DFT results

Crystal & Space group & System & Theory & Remark & Result & observed \\
\hline
hexagonal WAl₅ & P6₃22, No. 182 & - & TM & - & density of states within about 0.4 eV of the Fermi level 0.187 states/eV per atom & - \\
tetragonal Fr₂RbNbTe₄ & I4̄2m, No. 121 & - & GGA-PBEsol & - & mean electron mass 0.76 m_e & - \\
orthorhombic Ti₆CoCu₅ & Cmm2, No. 35 & (010) facet, 12.9-Å-thick slab & r²SCAN & - & surface energy 1.80 J/m2 & - \\
orthorhombic CuRhSiS₄ & Imma, No. 74 & - & HSE & - & calculated widest gap near the Fermi level 1.809 eV; calculated gap between filled and empty levels 1.809 eV & - \\
trigonal MgAgCl₃ & P3̄1m, No. 162 & - & PET-OMat-S (machine-learned potential) & without LO-TO splitting & top optical phonon 291 cm-1 & - \\
tetragonal Ba₆CaMg & I4/mmm, No. 139 & (100) facet, 6.4-Å-thick slab & GGA-PBEsol & - & density of states within about 0.2 eV of the Fermi level 1.314 states/eV per atom & - \\
tetragonal Mg₃TiNi₄ & P4/mmm, No. 123 & point defect Ag_Ni (9-fold site), 1 out of 16 & r²SCAN & - & density of states within about 0.4 eV of the Fermi level 0.591 states/eV per atom & - \\
tetragonal Zr₄Ru & I4/m, No. 87 & - & r2SCAN+SOC & - & density of states within about 0.2 eV of the Fermi level 1.055 states/eV per atom & - \\
orthorhombic LaRhSn₂ & Cmcm, No. 63 & (001) facet, 6.9-Å-thick slab & HSE12 & - & density of states within about 0.2 eV of the Fermi level 0.449 states/eV per atom & - \\
hexagonal W₂TiMoTe₈ & P6̄m2, No. 187 & point defect V_Te⁰ (site 4 of 4), 36-atom cell, μi = μi(pure element) & r2SCAN-L & doubtful: it includes the strain energy of another functional's geometry & defect formation energy 0.28 eV & - \\
Cd8S5SeTe2 & Pmm2 & neutral Se-on-Te antisite, 32-atom cell & MS-B86bl & - & calculated widest gap near the Fermi level 0.779 eV; calculated gap between filled and empty levels 0.779 eV & - \\
rhombohedral Hf₂ZrTi₅N₈ & R3m, No. 160 & - & N12 & - & density of states within about 0.4 eV of the Fermi level 0.398 states/eV per atom & - \\
tetragonal Hg₄S₂SeTe & I4̄2m, No. 121 & point defect As_Te, 1 out of 4 & HSE & doubtful: it includes the strain energy of another functional's geometry & substitution energy 1.39 eV & - \\
monoclinic Hg₃S₂Te & Cc, No. 9 & - & r²SCAN & - & shortest distance between two atoms 2.549 Å & - \\
orthorhombic HfNiP & Pnma, No. 62 & substitutional vanadium on the Hf site, 1 out of 8 & r²SCAN & - & density of states within about 0.4 eV of the Fermi level 0.497 states/eV per atom & - \\
Ti5Se4 & I4/m & - & r²SCAN & - & lattice constant a 9.688 Å; lattice constant c 3.496 Å & - \\
trigonal GaAlP₂ & P3m1, No. 156 & point defect Pb_Al (site 3 of 4), 1 out of 16 & LDA & doubtful: the moment doesn't fit the electron count, so bands are partly filled on this k-mesh & net spin moment of the cell 0.556 μB; largest spin moment on one atom 0.097 μB & - \\
tetragonal Ti₅In₂Sb & I4/mmm, No. 139 & point defect V_Sb⁰, 32-atom simulation cell & HSE & - & density of states within about 0.4 eV of the Fermi level 0.675 states/eV per atom & - \\
CsCl-type CaHg & Pm3̄m, No. 221 & (110) facet, 15.8-Å-thick slab & rev-vdW-DF2 & - & density of states within about 0.2 eV of the Fermi level 0.659 states/eV per atom & - \\
orthorhombic YbNiC₂ & Amm2, No. 38 & (010) facet, 4.5-Å-thick slab & GGA-PBEsol & 4f levels left out & ionization energy 4.36 eV & - \\
monoclinic InSbSeTe₂ & Cm, No. 8 & - & r2SCAN+D3(BJ) & - & volume 30.0 Å³/atom & - \\
rhombohedral In₂CoNiSb₂ & R3m, No. 160 & (112̄0) facet, 8.7-Å-thick slab & rev-vdW-DF2 & doubtful: it includes the strain energy of another functional's geometry & surface energy 0.86 J/m2 & - \\
monoclinic ScCuSnS₃ & P2₁/m, No. 11 & point defect Cd_Cu, 1 out of 6 & HSE & - & calculated widest gap near the Fermi level 1.436 eV; calculated gap between filled and empty levels 0.000 eV & - \\
rhombohedral AgBr₃ & R3̄m, No. 166 & (112̄0) facet, 4.2-Å-thick slab & r²SCAN & - & calculated smallest direct gap 1.547 eV & - \\
orthorhombic AgInS₂ & Pmn2₁, No. 31 & point defect Te_S (next to 1 Ag and 3 In), 1 out of 16 & optPBE-vdW & - & density of states within about 0.4 eV of the Fermi level 0.068 states/eV per atom & - \\
tetragonal GeS₂ & P4₂/nmc, No. 137 & point defect Se_S, 1 out of 16 & DD-r2SCANH & - & calculated widest gap near the Fermi level 2.372 eV; calculated gap between filled and empty levels 2.372 eV & undoped GeS2 (phase not stated): band gap 3.4 eV \\
orthorhombic V₆Co₅Ir & Immm, No. 71 & - & PBEsol+DMFT & - & largest lasting moment of a d shell in the paramagnet 0.875 μB; largest instantaneous moment of a d shell 1.965 μB; mass enhancement of the quasiparticles 2.170 & - \\
monoclinic VCrCl₄I₂ & C2/m, No. 12 & - & optPBE-vdW & not the ground state & net moment 0.62 μB/atom & - \\
orthorhombic WMoRhCo₅ & Amm2, No. 38 & - & PBEsol+DMFT & - & largest lasting moment of a d shell in the paramagnet 0.274 μB; largest instantaneous moment of a d shell 1.771 μB; mass enhancement of the quasiparticles 1.512 & - \\
monoclinic Zr₂PtGe & P2₁/m, No. 11 & (010) facet, 5.9-Å-thick slab & HISS+SOC & - & work function 3.64 eV & - \\
monoclinic Cd₂HgSeTe₂ & Cm, No. 8 & point defect Cd_Hg⁰, 36-atom simulation cell & DD-r2SCANH & - & calculated widest gap near the Fermi level 1.106 eV; calculated gap between filled and empty levels 1.106 eV & - \\
monoclinic ZrSn₂S₄Se₂ & C2/m, No. 12 & point defect Te_Se, 1 out of 12 & DD-r2SCANH & - & calculated widest gap near the Fermi level 1.236 eV; calculated gap between filled and empty levels 1.236 eV & - \\